| compound | case | theory | remark | total electron-impact ionization cross section at 8 eV [Å²] | total electron-impact ionization cross section at 10 eV [Å²] | total electron-impact ionization cross section at 12 eV [Å²] | total electron-impact ionization cross section at 15 eV [Å²] | total electron-impact ionization cross section at 20 eV [Å²] | total electron-impact ionization cross section at 30 eV [Å²] |
|---|---|---|---|---|---|---|---|---|---|
| gaseous HfCpF2 | name: (cyclopentadienyl)difluorohafnium | binary-encounter-Bethe (BEB) theory on Hartree-Fock orbitals with an ωB97M-V threshold | not checked against measurements; Hartree-Fock's electronic state may differ from DFT's | 0.224 | 0.603 | 1.47 | 2.59 | 5.37 | 10.1 |